According to r2SCAN, Y8Ge5As in #82 has a cell volume per atom of 25 Å³ per atom.